According to r²SCAN ΔSCF on r²SCAN+rVV10 geometries, a surface O atom (bonded to Si, and to La of the adsorbate; level with the adsorbate-free surface's top heavy atom) beside the adsorbed product of the step O-La(C5H5)2* + O3 → O-La(C5H5)(C5H5O3)* (earlier: LaCp3 binds at O-H and loses Cp as CpH) on α-cristobalite SiO2(101) with 4.9 single silanols per nm² (coverage 0.61 per nm²) (remark: its lab check passed, but had no case like this; the product may have lower forms) has a core-level O 1s binding energy (from the vacuum level of the adsorbate-free surface, calibrated to one measured line) of 535.68 eV, a core-level O 1s binding-energy shift (relative to the substrate's own line) of -2.29 eV, an initial-state part of the O 1s shift (relative to the substrate's own line) of -1.56 eV and a final-state (screening) part of the O 1s shift (relative to the substrate's own line) of -0.73 eV.

According to PBEsol ΔSCF on r²SCAN+rVV10 geometries, a surface O atom (bonded to 4 Hf; 2.9 Å below the adsorbate-free surface's top heavy atom) beside reacted B2H6 (split into BH2 (on Hf and O) and BH4 (on Hf)) on bare monoclinic HfO2(001) (coverage 0.95 per nm²) (remark: its lab check passed, but had no case like this; the surface is metastable, as it has a lower form; other products may be lower) has a core-level O 1s binding energy (from the vacuum level of the adsorbate-free surface, calibrated to one measured line) of 536.02 eV and a core-level O 1s binding-energy shift (relative to the substrate's own line) of -0.16 eV.

At the HSE06 ΔSCF on r²SCAN+rVV10 geometries level, a surface O atom (bonded to H and 2 Al, and to W of the adsorbate; donating 2 H bonds to O; level with the adsorbate-free surface's top heavy atom; one of 2 alike) beside the adsorbed product of the step O-H* + W(NtBu)2(NMe2)2 → O-W(NtBu)2(NMe2)* + HNMe2 on hydroxylated alpha-phase Al2O3 (0001) with 15.3 × 10¹⁴ bridging OH groups per cm² (adsorption density 0.73 nm⁻²) (remark: its lab check passed, but had no case like this; the product may have lower forms) shows a core-level O 1s binding energy (from the vacuum level of the adsorbate-free surface, calibrated to one measured line) of 535.47 eV and a core-level O 1s binding-energy shift (relative to the substrate's own line) of 1.32 eV.

According to PBEsol ΔSCF on r²SCAN+rVV10 geometries, a surface O atom (bonded to 3 Zr, and to Zr of the adsorbate; 1.0 Å below the adsorbate-free surface's top heavy atom; one of 2 alike) beside the adsorbed product of the step O-H* + O-Zr(NMe2)3* → (O)2Zr(NMe2)2* + HNMe2 (earlier: Zr(NMe2)4 binds at O-H and loses NMe2 as HNMe2) on hydroxyl-covered monoclinic ZrO2(-111) with a bridging OH density of 4.5 × 10¹⁴ cm⁻² (adsorption density 0.75 nm⁻²) (remark: its lab check passed, but had no case like this; the product may have lower forms) has a core-level O 1s binding energy (from the vacuum level of the adsorbate-free surface, calibrated to one measured line) of 534.44 eV and a core-level O 1s binding-energy shift (relative to the substrate's own line) of -0.39 eV.

According to PBEsol ΔSCF on r²SCAN+rVV10 geometries, a surface O atom (bonded to H and Zn; accepting an H bond from N; 0.7 Å above the adsorbate-free surface's top heavy atom) beside the adsorbed product of the step OH* + N2H4 → NHNH2* + H2O on hydroxylated w-ZnO(0001) with a bridging OH coverage of 5.6 nm⁻² (adsorption density 0.92 nm⁻²) (remark: the slab has an unscreened polarization field; the slab's own field lowers the top's lines by roughly 0.2 eV against the substrate's; the product may have lower forms) has a core-level O 1s binding energy (from the vacuum level of the adsorbate-free surface, calibrated to one measured line) of 533.94 eV and a core-level O 1s binding-energy shift (relative to the substrate's own line) of 0.42 eV.

According to r²SCAN ΔSCF on r²SCAN+rVV10 geometries, a surface O atom (bonded to Ti, and to Ti of the adsorbate; accepting an H bond from O; 0.1 Å above the adsorbate-free surface's top heavy atom) beside the adsorbed product of the step O-Ti(NMe2)3* + O3 → O-Ti(NMe2)2(NMeCH2-OOOH)* (earlier: Ti(NMe2)4 binds at O-H and loses NMe2 as HNMe2) on OH-terminated anatase TiO2(001) (4.7 terminal OH nm⁻²) (adsorption density 0.78 nm⁻²) (remark: its lab check passed, but had no case like this; the real surface's full reconstruction is left out; the product may have lower forms) has a core-level O 1s binding energy (from the vacuum level of the adsorbate-free surface, calibrated to one measured line) of 535.61 eV, a core-level O 1s binding-energy shift (relative to the substrate's own line) of -0.04 eV, an initial-state part of the O 1s shift (relative to the substrate's own line) of -0.35 eV and a final-state (screening) part of the O 1s shift (relative to the substrate's own line) of 0.31 eV.